Calculated properties

We ran r2SCAN on Cd4ZnS2Se3 [R3m] and found that its computed smallest direct gap is 1.053 eV.